Task: estimate the DFT-r2SCAN result for NaCrN2 (space group I-42d) (no spin).
Answer: cell volume per atom 13.1 Å^3/atom